crystal; system; functional; remark; ΔE_B(Co 2p3/2) relative to the substrate line [eV]; initial-state component of the Co 2p3/2 binding energy shift with respect to the substrate line [eV]; relaxation contribution to the Co 2p3/2 chemical shift with respect to the substrate peak [eV]
bare Co(0001); "surface Co atom (bonded to 9 Co, and to 2 C of the adsorbate; 0.3 Å above the adsorbate-free surface's top heavy atom) beside the adsorbed product of the step W(CO)5* → W(CO)4* + CO* (earlier: W(CO)6 dissociates at its bond to CO), coverage 1.19 per nm²"; r2SCAN ΔSCF on r2SCAN+rVV10 geometries; "its lab check passed, but had no case like this; the product may have lower forms; about the mean of a spin-split line"; 0.24; -0.10; 0.34